VWN₂ (space group Pmm2), tungsten-site antimony, 1-in-8 replacement; PET-OMat-S (machine-learned potential); substitution energy E_sub 4.67 eV